Computed values

Formula	Space group	Case	Theory	Remark	Result
Nb1 Ni4 V3	I4/mmm	-	SevenNet-0 (machine-learned potential)	-	enthalpy of formation -0.13 eV atom⁻¹
In2 N6 Sc3 Y1	P3m1	+3% biaxial strain in the (10-10) plane	r²SCAN-L	-	energy difference ΔE with respect to the unstrained lattice 25.19 meV atom⁻¹; average in-plane stress (σ<sub>xx</sub> + σ<sub>yy</sub>)/2 (tensile > 0) 10.68 GPa
Ru1 Ti5	Cmmm	+3% uniaxial strain along [100]	r²SCAN+SOC	-	DOS within ~0.2 eV of E<sub>F</sub> 1.147 states/eV per atom; energy difference ΔE with respect to the unstrained lattice 8.208 meV atom⁻¹; uniaxial stress σ (positive in tension) 5.481 GPa
Ag3 Au2 Mg3	P-62m	-	HSE06 hybrid DFT	doubtful: it includes the strain energy of another functional's geometry	enthalpy of formation -0.33 eV atom⁻¹